Calculated properties

[PET-OMat-S (machine-learned potential)] Nb4CoAs (P4/mcc), neutral Co-on-Nb antisite, 24-atom cell, from the pure elements: defect formation enthalpy ΔHf = 1.25 eV
[PBEsol] HfPtNiZn (F4̄3m), neutral Zn_Pt defect, 32-atom cell, μi = μi(pure element): defect formation enthalpy ΔHf = 1.48 eV
[r2SCAN] USiS (P4/nmm), neutral Hᵢ defect, 24-atom cell, μi = μi(pure element) (remark: doubtful: it includes the strain energy of another functional's geometry): defect formation enthalpy ΔHf = -0.03 eV
[PBEsol] TiAl₃ (P6₃/mmc), neutral Ti_Al defect, Ti-rich environment, 48 atoms per supercell: defect formation enthalpy ΔHf = -0.58 eV
[vdW-DF] Sc5Co2Ag (Fmmm), neutral Ag vacancy, 32-atom cell, from the pure elements (remark: doubtful: it includes the strain energy of another functional's geometry): defect formation enthalpy ΔHf = 1.40 eV
[PBEsol] NbNi14Zn (P4/mmm), neutral Zn-on-Ni antisite (site 3 of 5), 32-atom cell, from the pure elements: defect formation enthalpy ΔHf = -0.50 eV
[HSE06] PbSnSeTe (Pmm2), neutral V_Se defect (next to 4 Pb and 2 Sn), 32-atom cell, μi = μi(pure element) (remark: doubtful: it includes the strain energy of another functional's geometry): defect formation enthalpy ΔHf = 2.27 eV
[r2SCAN] FeCoGa (I4mm), neutral Ga-on-Co antisite, 27-atom cell, from the pure elements (remark: doubtful): defect formation enthalpy ΔHf = 1.28 eV